Task: estimate the rVV10 result for Pb2Li2S3 in No. 12.
Answer: mean electron effective mass 0.29 electron masses

Task: estimate the BEEF-vdW result for GaBiO2S in No. 99.
Answer: mean electron effective mass 0.32 electron masses

Task: estimate the r²SCAN+rVV10 result for InAlS2 in Cm.
Answer: mean electron effective mass 0.21 electron masses

Q: What does AK13 give for SrAl2C2 in P-3m1?
A: The mean electron effective mass is 0.40 electron masses.

Q: What does DFT (PBEsol) give for AlInCu2S2Se2 in No. 1?
A: The mean electron effective mass is 0.10 electron masses.

Task: estimate the r2SCAN meta-GGA result for Sc4S3O4 in Amm2 (remark: doubtful).
Answer: mean electron effective mass 0.33 electron masses

Task: estimate the DFT (PBEsol) result for K2NbSbO6 in Fm-3m.
Answer: mean electron effective mass 0.35 electron masses

Task: estimate the MS-PBEl result for Zn4S2SeTe in Amm2.
Answer: mean electron effective mass 0.15 electron masses